First-principles data

1. Li5 Ni13 O18 (space group I4_1/amd, #141): r²SCAN+U (remark: the magnetic order is undecided) magnetic moment 0.21 μB per atom